{"compound": "the reaction TiCpCl3* + SiCl3* → TiCpCl2* + SiCl4* on Si-terminated TiSi(210) (axes b < c < a)", "method": "rev-vdW-DF2", "breaking Ti-Cl bond distance at the TS [Å]": 3.08, "Cl–Si distance in the transition state, forming bond [Å]": 2.70, "TS imaginary mode frequency with a frozen slab (absolute value) [cm^-1]": 49, "net Bader charge of the adsorbate at the transition state [e]": -1.18, "zero-point energy correction to the forward activation energy [eV]": 0.00}
{"compound": "bare Ti(0001)", "system": "etch step Cl2(g) → 2 Cl (each on 3 Ti) (Cl2 breaking its Cl-Cl bond), 1.19 nm² cell", "method": "r2SCAN+rVV10", "remark": "not checked against measurements; no saddle was found; r2SCAN+rVV10's magnetism here may be an artefact", "E_TS − E_IS [eV]": 0.00}
{"compound": "the gas-phase dissociative ionization e⁻ + CoCl2(NCMe) → CoCl(NCMe)⁺ + Cl + 2 e⁻", "system": "NCMe: acetonitrile", "method": "r2SCAN-D4//ωB97X-D3(BJ)", "remark": "not checked against measurements", "E_th (thermochemical, 0 K) [eV]": 10.70}
{"compound": "short-circuited Mo(110)/wurtzite AlN(0001)/Mo(110) capacitor", "system": "MFM stack with abrupt interfaces, single-domain FE of 10 cation layers, BCC molybdenum strained to the FE lattice", "method": "PBEsol with a finer k-mesh on r2SCAN+rVV10 geometries", "remark": "the same calculation in r2SCAN+rVV10 missed its lab check; includes any change in the interface's bonding", "change in electron barrier height on polarisation reversal (pointing away from the electrode minus towards it) [eV]": -0.55}
{"compound": "one Ca atom on free-standing monolayer 1H-MoS2 with a 21.8° tilt boundary of pentagons and heptagons, with S-S bonds", "method": "r2SCAN+rVV10", "remark": "not checked against measurements", "penetration barrier through the sheet from the landing site [eV]": 2.91}
{"compound": "alpha-Al2O3", "space_group": "R-3c", "system": "Ir on Al's site, in its lowest form at each charge", "method": "r2SCAN", "remark": "the supercell may bias an open shell's anisotropy; not checked against measurements", "lowest principal value of the elastic dipole tensor for q = +1, E_F = E_VBM (positive = expansive) [eV]": 8.7, "elastic dipole tensor, middle principal component, q = +1, E_F at VBM, positive if the defect expands the lattice [eV]": 8.7, "largest eigenvalue of the defect force-dipole tensor at charge +1, with the Fermi level at the valence band edge (positive when the defect expands the lattice) [eV]": 15.8}
{"compound": "reaction Ru(acac)3(g) + 9 (CH3)2NNH2(g) → Ru(s) + 9 CH3NCH2(g) + 9 HCN(g) + 6 CO(g) + 39/2 H2(g)", "system": "acac: acetylacetonate", "method": "RPBE//rev-vdW-DF2", "remark": "this method missed its lab check, putting depositions too far uphill", "ΔE_elec of reaction [eV]": 19.80, "Δ_rG at 200 °C, p_i = 1 bar for every gas [eV]": -9.13, "Δ_rG at 300 °C, p_i = 1 bar for every gas [eV]": -13.95, "Δ_rG at 400 °C, p_i = 1 bar for every gas [eV]": -18.83}
{"compound": "clean GaAs(001) beta2(2x4)", "system": "reaction AsH2C(CH3)3(g) → AsHC(CH3)3* + H* (dissociative adsorption; AsHC(CH3)3 goes to the Ga atom and H to the As atom) at a threefold atom at the trench's edge and the dimer atom that it bears (bare Ga and bare As), 2.55 nm² supercell", "method": "HSE06-D3(BJ)//r2SCAN+rVV10", "remark": "r2SCAN+rVV10 missed its lab check on barriers", "surface reaction barrier from the adsorbed reactant, E_act [eV]": 1.17, "transition-state energy relative to the separated reactants [eV]": -0.27, "activation energy of the reverse reaction [eV]": 0.91}